A thin film exposing the (001) face of Ca1 Pd2 Sn1 (thickness: approx. 11 Å, indexing: ordered cell, substitution: Sr for outermost Ca) was studied in HSE12, where its work function equals 2.4 eV.

A (010)-oriented surface of Cr1 Mo4 W4 (Fmmm) (18.7 Å thin film) was studied in HSE06, where its work function equals 4.3 eV.

Within r2SCAN, a (100)-oriented surface of Al1 Au2 Ba1 Ga1 (P4/nmm) (4.6 Å thin film) is found to have a work function of 3.2 eV.

A (112̄0)-oriented surface of Al1 In1 La1 (P6̄m2) (4.8 Å thin film) was studied in PBEsol, where its work function equals 3.8 eV.

Within r2SCAN, a F substitutional on O (site 2 of 2) in a sheet of I1 O1 Sc1 (1 of 8 replaced) is found to have a work function of 3.6 eV.

Within r2SCAN, a free-standing 2D crystal of brucite-type H₂CoO₂ (1L) is found to have a work function of 1.8 eV.

A (110)-oriented surface of In1 Y8 Zn2 (C2/m) (14.4 Å thin film) was studied in optPBE-vdW, where its work function equals 3.0 eV.

Within BLYP, the (101) surface of SrCa2Ga2 (P4/mbm) (7.7 Å film) is found to have a work function of 1.7 eV.

A (110)-oriented surface of Ni3 Ru1 Y4 (P4/mmm) (7.1 Å thin film) was studied in r2SCAN+rVV10, where its work function equals 3.6 eV.

The (110) surface of CsFe2Se3 (Cmcm) (14.8 Å film) was studied in PBEsol, where its work function equals 3.3 eV.

A (101̄1)-oriented surface of kagome FeGe (4.8 Å thin film) was studied in HSE12s (remark: doubtful), where its work function equals 5.0 eV.

The (110) surface of AuAg5 (P4/mmm) (6.1 Å film) was studied in PBEsol, where its work function equals 4.6 eV.

A thin film exposing the (112̄0) face of As1 Cu1 Sr1 (thickness: approx. 8 Å, indexing: ordered cell, substitution: Sb for outermost As) was studied in r2SCAN, where its work function equals 3.2 eV.

Within rVV10, a sheet of V2SnPt2Se10 (Cm) (2 layers) is found to have a work function of 5.5 eV.

A (0001)-oriented surface of Ag1 Au2 Zn4 (R3̄m) (13.8 Å thin film) was studied in r2SCAN+SOC (remark: doubtful), where its work function equals 4.2 eV.

A (010)-oriented surface of Fe6 Ni5 Pd1 (Cmmm) (15.9 Å thin film) was studied in HSE06, where its work function equals 4.3 eV.

Within r2SCAN, the (100) surface of Rh5Ge2Si (Pbam) (10.7 Å film) is found to have a work function of 4.5 eV.

The (11-20) surface of InBiO2 (R-3m) (8.4 Å film) was studied in r2SCAN+D3(BJ)-ATM, where its work function equals 3.9 eV.

Within vdW-DF-C09, the (100) surface of TiMn2Ga5 (I4/mmm) (3.8 Å film) is found to have a work function of 4.3 eV.

A (001)-oriented surface of Si6 Ta1 Ti2 (C222) (19.6 Å thin film) was studied in optB86b-vdW, where its work function equals 4.0 eV.

A (100)-oriented surface of Al3 Ir1 La1 (I4mm) (10.7 Å thin film) was studied in r2SCAN+D3(BJ), where its work function equals 3.9 eV.

Within HSE12s, a (110)-oriented surface of Pd4 Zn5 Zr1 (P4/mmm) (4.3 Å thin film) is found to have a work function of 4.4 eV.

Within HSEsol, a (110)-oriented surface of Al2 Au8 Mg1 (C2/m) (7.7 Å thin film) is found to have a work function of 4.9 eV.

A thin film exposing the (100) face of Fe1 Ru1 Ti6 (~11 Å thick ({110} of the parent tetragonal lattice), outermost Fe replaced by Ni) was studied in r2SCAN, where its work function equals 4.2 eV.

Within WC, a (101)-oriented surface of Au1 Ni1 Pt4 (P4/mmm) (10.7 Å thin film) is found to have a work function of 5.0 eV.

Within r2SCAN, the (010) surface of Sc7Ge2Te2 (Imm2) (20.6 Å film) is found to have a work function of 3.8 eV.

Within HSE12, the (10-10) surface of MgRh2 (P63/mmc) (8.8 Å film) is found to have a work function of 4.1 eV.

A (100)-oriented surface of Ge2 Mg1 Sr1 Zn1 (I4̄m2) (10.9 Å thin film) was studied in AM05, where its work function equals 2.9 eV.

Within rev-vdW-DF2, the (010) surface of NbW4Mo2 (Fmm2) (8.9 Å film) is found to have a work function of 4.9 eV.

Within HSEsol, a (100)-oriented surface of Co1 In1 Ti2 (C2/m) (18.5 Å thin film) is found to have a work function of 3.0 eV.

The (10-10) surface of Hf3IrAl3Si2 (P-62m) (17.0 Å film) was studied in HSE06, where its work function equals 3.6 eV.

A (111)-oriented surface of L12 TiRh₃ (11.0 Å thin film) was studied in HSE06, where its work function equals 4.5 eV.